Crystal, Space group, Case, Theory, (2+/+) double donor level above the valence band [eV], (2+/+) double donor level below the conduction band [eV], (+/0) donor level above the valence band [eV], (+/0) donor level below the conduction band [eV], (0/-) acceptor level above the valence band [eV], (0/-) acceptor level below the conduction band [eV]
zinc-blende ZnS, F-43m, S on Zn's site, DD-RSH-CAM, 0.66, 3.42, 1.12, 2.96, 2.54, 1.55